Simulation summary

compound	space group	system	method	result
trigonal CdSb2O6	#149	-	r²SCAN	ΔHf -1.5 eV atom⁻¹
orthorhombic ordered Hf0.75Zr0.25C	#65	-	r²SCAN	total magnetic moment per atom 0.0 μ_B/atom
MgHg2CdTe4	I-42m	-	r2SCAN+rVV10	shear modulus G 13 GPa; E 36 GPa
monoclinic Hf6C5O	#12	-	RPBE	DFT (RPBE) adsorption energy for C* 2.58 eV
Ag2MgGeSe4	P-42m	-	r2SCAN+rVV10	cell volume per atom 25 Å³/atom
monoclinic KBa3ZnTa3N8	#14	-	r²SCAN	K0 78 GPa
triclinic Ca5Zn7Mo6O30	#2	gap: HSE06	the Bethe-Salpeter equation (on r2SCAN's bands)	BSE binding energy of the lowest singlet exciton 1.062 eV; exciton singlet–triplet splitting 124.8 meV
monoclinic nickel metavanadate (NiV2O6)	#15	start: r²SCAN	spin-polarised G₀W₀@r2SCAN	r²SCAN-based G₀W₀ offset of the lowest unoccupied d level above the conduction band edge 0.00 eV
trigonal Li2PbS2	#164	-	HSE06	theoretical Eg 2.4 eV
monoclinic SbP5	#10	-	r2SCAN+rVV10	shear modulus G 16 GPa; E 40 GPa
CaBi2O4	P42/mbc	-	HSE06	theoretical direct band gap 3.75 eV
Hg2Cd5Zn2Te3Se6	C2	-	r2SCAN+rVV10	K0 51 GPa